Calculated properties

TlInO<sub>4</sub>H<sub>2</sub> in No. 6 was studied in r²SCAN, where its bulk modulus K equals 117 GPa.
cubic RuSi(110) with a cubic PbTe(110) overlayer, fit 2 was studied in r²SCAN+rVV10, where its work of separation (WoS) equals 1.69 J m-2, its shortest distance across the interface equals 2.65 Å and its dipole potential step across the interface equals -1.25 eV.